compound  space group  case  functional  remark  result
Hf2W2N3  Imm2  -  MACE-MPA-0 (machine-learned potential)  without LO-TO splitting  highest optical phonon frequency at Γ 501 cm^-1
FeNi5Au2N2  I4/mmm  -  HSE06  -  largest local magnetic moment (spin contribution) 3.252 μB
perovskite YGaO3  Pnma  -  SCAN0  -  computed smallest direct gap 6.918 eV
C9H9NO2  P-1  -1.2% biaxial strain in the (001) plane  r2SCAN+D3(BJ)-ATM  doubtful  CBM effective mass 1.50 m₀